Ti3ZnN in Cmcm, No. 63 by r2SCAN => formation enthalpy -1.0 eV atom⁻¹
Er3Co2Ga4 in P-6, No. 174 by r2SCAN => formation enthalpy -0.5 eV atom⁻¹
double perovskite Ca2ScTaO6 by r2SCAN => formation enthalpy -3.5 eV atom⁻¹
Sr2La2CoW2O12 in R-3m by r2SCAN+U => formation enthalpy -2.9 eV atom⁻¹
Ca2BN2F in Pnma, No. 62 by r2SCAN => formation enthalpy -2.1 eV atom⁻¹
Ti3S4 in C2/m, No. 12 by r2SCAN => formation enthalpy -1.6 eV atom⁻¹
Th2AlC2 in I4/mmm, No. 139 by r2SCAN => formation enthalpy -0.5 eV atom⁻¹
Ba in Fm-3m by r2SCAN => formation enthalpy 0.0 eV atom⁻¹
AlP3O9 in Cc, No. 9 by r2SCAN+rVV10 => formation enthalpy -2.6 eV atom⁻¹
InNbO3 in R3m, No. 160 by r2SCAN => formation enthalpy -2.2 eV atom⁻¹
MnRh4Ge2 in R-3m, No. 166 by r2SCAN => formation enthalpy -0.5 eV atom⁻¹
CaTiSiO5 in C2/c by r2SCAN+rVV10 => formation enthalpy -3.4 eV atom⁻¹ [experimental value: CaTiSiO5 (sphene): formation enthalpy = -2596.6 kJ/mol (298.15 K)]
SrLaZnRuO6 in P21, No. 4 by r2SCAN => formation enthalpy -2.4 eV atom⁻¹
fluorite-type VH2, treated as non-magnetic by r2SCAN => formation enthalpy -0.2 eV atom⁻¹
β-VTeO4 in P21/c by r2SCAN+U => formation enthalpy -1.8 eV atom⁻¹
hexagonal K3Sb by r2SCAN+rVV10 => formation enthalpy -0.6 eV atom⁻¹ [experimental value: formation enthalpy = -45 kcal/mol (Na3Bi type, 298 K)]
Cu2BeGeTe4 in I-4, No. 82 by HSE06+D3 => formation enthalpy -0.2 eV atom⁻¹
Sr3Ni4Zn4 in Immm, No. 71 by r2SCAN => formation enthalpy -0.1 eV atom⁻¹
YNi2Ge2 in I4/mmm, No. 139 by r2SCAN => formation enthalpy -0.7 eV atom⁻¹
Th4Ni2C5 in Pmmm, No. 47 by r2SCAN => formation enthalpy -0.4 eV atom⁻¹
Bi2CoFeO6 in P4mm, No. 99 by HSE06 => formation enthalpy -1.3 eV atom⁻¹
MgIn2N2 in R-3m, No. 166 by r2SCAN => formation enthalpy -0.3 eV atom⁻¹
Mg4Mo2O9 in C2/c, No. 15 by r2SCAN+U => formation enthalpy -2.5 eV atom⁻¹
CaPtSi in Pnma, No. 62 by r2SCAN => formation enthalpy -1.0 eV atom⁻¹